{"compound": "Mo₂W₂TaC₅", "space_group": "P3m1", "method": "GGA-PBEsol", "phonon-limited resistivity at 300 K [μΩ cm]": 21.4}
{"compound": "Al2B3As3Sb2", "space_group": "Imm2", "system": "at 4 GPa", "method": "GGA-PBEsol", "volume [Å³ per atom]": 18.0}
{"compound": "ordered Sn₀.₈Ge₀.₂Te", "space_group": "I4", "system": "+3.38% [100]/[001] shear strain", "method": "r²SCAN", "theoretical smallest direct gap [eV]": 0.347}
{"compound": "TiAuGa", "space_group": "F-43m", "method": "PET-OMat-S (machine-learned potential)", "lowest optical phonon at the zone centre (negative if imaginary) [cm⁻¹]": 177.7}